Computed values

When a Zn atom (bonded to 5 O; 3.20 Å from the defect) at interstitial H (charge -1; as a hydroxyl; nearest metals Zn at 2.4 Å, Zn at 2.5 Å, Ga at 2.6 Å, Zn at 2.7 Å and Ga at 3.2 Å) in amorphous GaZnO_x (Ga/Zn = 1/2) is calculated with r²SCAN (remark: not checked against measurements; a learned potential made the glass; the structure isn't a minimum in HSE06; metals trap two of the electrons, and in HSE06 such forms are almost never as stable as charge +1; includes a lasting rearrangement of the glass; without the cell's charged background, about 0.2 eV higher per unit of positive charge; with the core hole its sign may differ), the initial-state Zn 1s binding-energy shift (relative to its element's mean in the defect-free film) is 0.11 eV and the initial-state Zn 1s binding-energy shift (relative to the same atom without the defect) is -0.08 eV.

When an O atom (neighbours Ga at 1.88 Å (which has 4 O), Ga at 1.90 Å (5 O), Ga at 1.91 Å (5 O)) in amorphous InGaO_x (In/Ga = 1/5) (defect-free, quenched sample 8, 1 eV broadening, energy scale calibrated to ZnO's measured peak) is calculated with LAK with a full core hole on r²SCAN geometries (remark: not checked against measurements; a learned potential made the glass), the peak cross-section of the O K-edge absorption (1st of 3 peaks) is 1.49 Mb, the peak cross-section of the O K-edge absorption (2nd of 3 peaks) is 0.75 Mb and the peak cross-section of the O K-edge absorption (3rd of 3 peaks) is 0.54 Mb.

We ran r²SCAN on HSE06 geometries on a substitutional Zn impurity at the Y site (Zn_Y) in cubic yttrium oxide (space group Ia-3, No. 206) (charge 0, spin 1/2, on the Y site with 6 O at a mean 2.28 Å, about C1 symmetry, nucleus: O with 4 Y at 2.26 to 2.37 Å, 2.79 Å from the atom with the most spin) (remark: a lower, rearranged state exists) and found that its net spin on the atom (in its Voronoi cell) is 0.096 electrons.

When an unsupported (101) nanosheet comprising 8 cationic layers of m-Hf₀.₅Zr₀.₅O₂ (P21/c) (Hf and Zr in alternate planes, with 2 H2O taken up on each face per 41 Å² cell) is calculated with LDA on r²SCAN+rVV10 geometries (remark: the same calculation in r2SCAN+rVV10 missed its lab check), the surface energy (mean of both faces, relative to the crystal and free H2O at 0 K) is 0.24 J/m2 and the energy change from the bare film (per H2O taken up, negative if favorable) is -2.151 eV.

When O at an interstitial site near the interface between (11-20)-oriented 4H-SiC and its SiO₂ overlayer (0.6 Å into the amorphous SiO2 from interface 1, bonded to 2 Si at charge +2, bonded to 2 Si at charge -2, Fermi level at the VBM of 4H-SiC, against O2 molecules) is calculated with HSE06 (remark: one site in one model; its rebonding leaves an atom further out short of a bond; its depth differs with its charge; not checked against measurements), the formation energy (charge -1) is 1.36 eV.

When interstitial S at the 60° dislocation with Burgers vector b = 1/2⟨110⟩ in Au (gold) (space group Fm-3m, No. 225) (Burgers vector 1/2⟨110⟩, line along ⟨110⟩, glide plane (111), one defect per 8.7 Å of line) is calculated with r²SCAN on PBEsol geometries (remark: this method missed its lab check in other metals), the binding energy to the dislocation (positive if they attract) is 1.50 eV.

We ran r²SCAN+rVV10 on the reaction PH3(g) → PH2* + H* (dissociative adsorption; PH2 goes to the Ga atom and H to the As atom) at two bonded surface atoms (bare Ga and bare As) on clean GaAs(110) surface under +3.0% in-plane strain (1.44 nm² cell) and found that its P-Ga distance at the transition state (a bond that the reaction forms) is 2.37 Å, its H-As distance at the transition state (a bond that the reaction forms) is 1.77 Å, its P-H distance at the transition state (a bond that the reaction breaks) is 1.79 Å and its lower bound on the transition state's imaginary frequency is 877 cm-1.

When an O atom (bonded to 1 Ga and 2 Zn; 3.62 Å from the defect) at interstitial H (charge -1; as a hydroxyl; nearest metals Zn at 2.3 Å, Zn at 2.4 Å, Zn at 2.6 Å, Ga at 2.6 Å and Zn at 2.6 Å) in amorphous GaZnO_x (Ga/Zn = 1/5) is calculated with r²SCAN (remark: such values missed their lab check; a learned potential made the glass; metals trap two of the electrons, and in HSE06 such forms are almost never as stable as charge +1; includes a lasting rearrangement of the glass; the sign means little, as η is near 1), the quadrupole coupling C_Q of ¹⁷O is -4.62 MHz and the field-gradient asymmetry η is 0.98.

We ran PBEsol on polar orthorhombic (Pca21) Hf0.5Zr0.5O2 with Lu on 6.25% of the cation sites and compensating vacancies on 1.56% of the O sites ((001) film at -2% biaxial strain, one quasi-random Hf15Zr15Lu2O63 cell, uniform polarization reversal with oxygen crossing the cation planes, through Pbcm) (remark: the same calculation in r2SCAN+rVV10 missed its lab check; real films switch at far lower fields) and found that its intrinsic coercive field from the path's steepest slope (forward) is 19.7 MV/cm and its intrinsic coercive field from the path's steepest slope (backward) is 18.7 MV/cm.

We ran HSE06-D3(BJ)//r²SCAN+rVV10 on the etch step (*Si)(*SiH)2SiH → the surface without it + SiH2(g) (SiH2 leaving, with its neighbour's H) on H-terminated Si(110) (one H per surface Si atom) (1.25 nm² cell) (remark: r2SCAN+rVV10 missed its lab check on barriers; a spin crossing wasn't calculated; a structure isn't fully relaxed; for the first to leave a perfect terrace; the products lie above the transition state; the saddle covers only part of the step) and found that its activation barrier is 3.01 eV.

When atomic P adsorbed on stepped Rh(211) (1.4 P atoms/nm², most stable site) is calculated with rev-vdW-DF2, the vibrational frequency of P in the fixed host (lowest of three modes) is 204 cm⁻¹, the vibrational frequency of P in the fixed host (middle of three modes) is 245 cm⁻¹ and the vibrational frequency of P in the fixed host (highest of three modes) is 291 cm⁻¹.

When the reaction Sc(MeCp)3(g) + 3 SiH2I2(g) → ScSi(s) + 3 cyclo[C(CH2)CHCHCHCH](g) + 2 SiHI3(g) + 7/2 H2(g) is calculated with optB88-vdW//rev-vdW-DF2 (remark: this method missed its lab check, putting depositions too far uphill), the electronic reaction energy is 5.46 eV, the reaction free energy with each gas at 1 bar (200 °C) is 2.11 eV, the reaction free energy with each gas at 1 bar (300 °C) is 1.53 eV and the reaction free energy with each gas at 1 bar (400 °C) is 0.95 eV.

We ran PBEsol on r²SCAN geometries on Sc diffusion via vacancies in TiAl₃ (titanium trialuminide) (space group I4/mmm, No. 139) (on Al's site, paired with a vacancy of Al) (remark: not checked against measurements; the host rearranges differently round the pair and the lone vacancy; in the lowest pair an atom of Ti has filled the Al vacancy and left its own site empty) and found that its solute-vacancy binding energy (positive if they attract) is 0.78 eV.

We ran LAK on r²SCAN geometries on a Zn atom (neighbours O at 1.93, 1.93 and 2.08 Å; nearest metal Zn at 2.47 Å; 2.16 Å from the defect) with the most spin in its sphere at an O vacancy holding one H (charge 0; as H on metal; the missing O was bonded to 1 In and 3 Zn; nearest metals Zn at 1.7 Å, Zn at 2.0 Å, Zn at 2.2 Å, In at 2.7 Å and Zn at 3.2 Å) in amorphous InZnO_x (In/Zn = 1/5) (remark: not checked against measurements; a learned potential made the glass; the isotropic part lacks core polarization) and found that its isotropic ⁶⁷Zn hyperfine coupling is 331 MHz, its principal ⁶⁷Zn hyperfine value (smallest in size) is 317 MHz, its principal ⁶⁷Zn hyperfine value (middle in size) is 319 MHz and its principal ⁶⁷Zn hyperfine value (largest in size) is 357 MHz.

When the etch step *Ta + *OH + HF(g) + H2O(g) → *Ta-F + H2O(g) + H2O(g) (HF turning OH into H2O, with H2O as the proton's relay) on amorphous Ta₂O₅ slab terminated with OH at an areal density of 4.7 nm⁻² (at a site with one Ta that starts bonded to O at 1.88, O at 1.89, O at 1.90, O at 1.91 and O at 2.05 Å, 1.27 nm² cell) is calculated with transition-state theory on RPBE//r²SCAN+rVV10 (remark: not checked against measurements; one patch of a glass that a learned potential made; the saddle may be that of another motion; the surface is metastable, as it has a lower form), the log10 of the rate constant of crossing the barrier in s⁻¹ (from the adsorbed state, 25 °C) is 3.3, the log10 of the rate constant of crossing the barrier in s⁻¹ (from the adsorbed state, 250 °C) is 6.9 and the log10 of the rate constant of crossing the barrier in s⁻¹ (from the adsorbed state, 600 °C) is 8.9.

When a single Fe adatom on the Pt(111) surface is calculated with PBEsol (remark: the same calculation in r2SCAN+rVV10 missed its lab check on metal adatoms), the adsorption energy from the free atom (negative if bound) is -4.916 eV.

When the gas-phase ligand exchange PtH2(MeCp)(CH3) + AlH3 → PtH3(MeCp) + AlH2(CH3) is calculated with ωB97X-D3(BJ), the reaction entropy at 298 K and 1 bar is 29.6 J/(mol K) and the zero-point contribution to the reaction enthalpy is 0.9 kJ/mol.

When the Σ3 (111)[1-10] symmetric tilt CSL boundary in CsCl-type IrAl with Al substituted by Ag (substituting on the most compressed Al site, one solute atom per 0.62 nm²) is calculated with r²SCAN (remark: not checked against measurements), the segregation energy from a substitutional site in bulk IrAl (negative if bound) is 0.33 eV.

We ran B2GP-PLYP-D3(BJ)//ωB97X-D3(BJ) on gaseous NiF(iPr-amd) (name: (N,N'-diisopropylacetamidinato)fluoronickel) (remark: not checked against measurements; a ground state's spin is unsure) and found that its adiabatic ionization energy is 7.65 eV.

When a free-standing (0001) film of 3 cation layers cut from wurtzite (P63mc) GaN (2×2 cell, with 3 × (OH⁻ added on the positive face and H⁺ added on the negative face) per 35 Å² cell) is calculated with PBEsol on r²SCAN+rVV10 geometries (remark: not checked against measurements; sensitive to the arrangement of H), the vacuum level at the polarization's positive face minus that at its negative face is 0.63 eV.

When the reaction Mo(N(CH3)2)3* → Mo(N(CH3)2)2* + N(CH3)2* on Mo/Si-terminated tetragonal MoSi2(110) is calculated with optB88-vdW//rev-vdW-DF2 (remark: the same calculation in rev-vdW-DF2 missed its lab check), the activation barrier from the adsorbed reactant is 0.88 eV.

When gaseous [InH3]2 (name: indium trihydride dimer) is calculated with binary-encounter-Bethe (BEB) theory on G0W0 levels//ωB97X-D3(BJ) (remark: not checked against measurements), the electron energy at the peak of the ionization cross section is 72 eV.

We ran r²SCAN+rVV10 on rev-vdW-DF2 geometries on an ordered monolayer of the thiol C6H5F9S (R-SH → RS* + H*, R = 1H,1H,2H,2H-perfluorohexyl, H* on a surface anion) on bare monoclinic ZrO2(-111) (remark: this kind of calculation missed its lab check; at one density or more, protons moved, so the layer isn't quite the equation's product) and found that its packing density with the lowest energy per molecule (out of 2.25 and 3.38) is 2.25 molecules/nm².

We ran r²SCAN+rVV10 on Al,Mo-codoped polar orthorhombic HfO₂ (Pca2₁) with 12.5% Al and 6.25% Mo on the cation sites (stress-free, one quasi-random Hf26Al4Mo2O64 cell, uniform polarization reversal with oxygen crossing the cation planes, through Pbcm) and found that its volume per cation site (at the transition state) is 31.56 Å³ and its calculated band gap (at the transition state) is 1.35 eV.

When Ru (space group P63/mmc) (in shear on (0001) along [2-1-10], other stresses relaxed) is calculated with RPBE (remark: past the first instability in r2SCAN), the true shear stress (at 21% shear strain) is 15.0 GPa.

When a W atom (bonded to 1 H at 1.84 Å and 10 W at 2.65 to 3.18 Å; bonded to the added H; 2.1 Å into the electrode from the electrode's outer plane) at interstitial H (3.3 Å into the electrode from the electrode's outer plane) in a stack of W(110)/m-HfO₂(010)/W(110) (+5.6 O/nm²) is calculated with LAK ΔSCF on r²SCAN geometries (remark: atoms' shifts narrowly missed their lab check; one small model of the interface), the core-level W 4f7/2 binding energy (from the Fermi level, calibrated to one measured line) is 31.38 eV and the core-level W 4f binding-energy shift (relative to the mean line inside the electrode without the defect) is 0.22 eV.

When interstitial-type N defect near the boundary of non-crystalline HfO₂ on non-crystalline In₃GaZn₂O₈ (0.6 Å into the amorphous In3GaZn2O8 from interface 2, bonded to 2 O at charge +3, bonded to 2 Hf + 1 In + 1 O at charge -1, Fermi level at the VBM of amorphous In3GaZn2O8, against N2 molecules) is calculated with r²SCAN (remark: one site in one model; includes a wider rearrangement of the stack; not checked against measurements), the formation energy (charge 0) is 3.40 eV and the formation energy (charge -1) is 5.07 eV.

When Si₀.₅Ge₀.₅(100) p(2×2) buckled-dimer surface with 1.6 H atoms nm⁻² adsorbed on the initially clean surface (1.23 nm² cell) is calculated with r²SCAN+rVV10 (remark: one random arrangement of the alloy), the mean Bader charge before the modification (surface Ge bonded to 1 H of the added atoms) is 0.03 e, the mean Bader charge after the modification (surface Ge bonded to 1 H of the added atoms) is 0.17 e, the mean length of the intact back bonds to Ge, Si before the modification (surface Ge bonded to 1 H of the added atoms) is 2.490 Å and the mean length of the intact back bonds to Ge, Si after the modification (surface Ge bonded to 1 H of the added atoms) is 2.437 Å.

We ran ωB97M-V/C-PCM//B3LYP-D4 on the SiH₂(OH)-GeH₃ + HF₂⁻ + NH₄⁺ reaction (aqueous, Si-Ge cleavage, SiGe cluster model) (3 further explicit waters, etchant at 1 mol/L, its parts already together, associative path) (remark: this method missed its lab check) and found that its Gibbs energy of the product complex relative to the separated reactants (25 °C) is -88.4 kJ/mol.

When Ge on Al's site at the threading mixed (a+c) dislocation in AlN (space group P63mc) (Burgers vector 1/3⟨11-23⟩, line along [0001], glide plane (1-100), lowest core structure found, one defect per 10.0 Å of line) is calculated with HSE06 on r²SCAN geometries (remark: the same calculation in r2SCAN missed its lab check in Si; may not be converged with the cell's size), the binding energy to the dislocation (positive if they attract, Fermi level 1.35 eV above the valence band) is 0.51 eV and the binding energy to the dislocation (positive if they attract, Fermi level 4.15 eV above the valence band) is 2.81 eV.

We ran PBEsol on (Nb, N) co-substituted perovskite SrZrO₃ (1 Nb on Zr sites and 1 N on O sites per 8 formula units) (lowest arrangement found, stress-free, space group P1, pseudocubic axes a ≤ b ≤ c) (remark: the same calculation in PBEsol on the r2SCAN+rVV10 structure missed its lab check) and found that its optical permittivity along a is 4.81, its optical permittivity along b is 4.84 and its optical permittivity along c is 4.99.

When a defect pair of a substitutional Li impurity at the Zn site and a substitutional Li impurity at the Zn site (Li_Zn–Li_Zn) in InGaZnO₄ (IGZO) (space group P2/m, No. 10) (with its cations ordered, net spin 1 μB at charge -1 and 0 μB at charge -2) is calculated with r²SCAN (remark: the pair isn't bound at some charges; this method missed its lab check), the transition level above valence band (-1/-2) is 0.37 eV and the transition level below conduction band (-1/-2) is 1.42 eV.